Simulation summary

SrAu (space group Cmcm) by r2SCAN -> plasma frequency 4.45 eV, rms Fermi velocity 5.85 ×10⁵ m/s, resistivity times mean free path 16.3 ×10⁻¹⁶ Ω m², lowest plasma frequency 3.77 eV, highest plasma frequency 5.41 eV, resistivity times mean free path along best axis 12.0 ×10⁻¹⁶ Ω m²